Within HSE06 ΔSCF on r²SCAN+rVV10 geometries, an N atom (in C3H12HfN3; bonded to 2 H and Hf; one of 2 alike) of the adsorbed product of the step N-Hf(NH2)(NEtMe)2* + NH3 → N-Hf(NH2)2(NEtMe)* + HNEtMe (earlier: Hf(NEtMe)4 binds at N-H and loses NEtMe as HNEtMe, then NH3 replaces the grafted group's NEtMe with NH2, releasing HNEtMe) on β-Si3N4 (0001) facet functionalized with NH2 at 6.0/nm² and NH at 6.0/nm² (coverage 0.67 per nm²) (remark: its lab check passed, but had no case like this; the product may have lower forms) is found to have a N 1s core-electron binding energy (CEBE) from the adsorbate-free substrate's vacuum level on a scale anchored to one measured line of 401.33 eV and an E_B(N 1s) − E_B(substrate N 1s) of 0.89 eV.

Within PBEsol ΔSCF on r²SCAN+rVV10 geometries, an N atom (in C8H19MoN2; bonded to C and Mo; accepting an H bond from O; one of 2 alike) of the adsorbed product of the step O-Mo(NtBu)2(NMe2)* → O-MoH(NtBu)2* + MeN=CH2 (earlier: Mo(NtBu)2(NMe2)2 binds at O-H and loses NMe2 as HNMe2) on (101) surface of α-cristobalite SiO2 with a single-silanol density of 4.9 nm⁻² (coverage 0.61 per nm²) (remark: its lab check passed, but had no case like this; the product may have lower forms) is found to have a N 1s core-electron binding energy (CEBE) from the adsorbate-free substrate's vacuum level on a scale anchored to one measured line of 403.11 eV.